## KNbO2 (P63/mmc)
DFT (r2SCAN) results
remark: or more
electron mass in the heaviest direction: 50 mₑ

## RbMg2Ta3O10 (P4/mmm)
a calculation of effective masses (r²SCAN on HSE06's structure, without spin-orbit coupling) results
remark: or more
electron mass in the heaviest direction: 50 mₑ
hole mass in the heaviest direction: 50 mₑ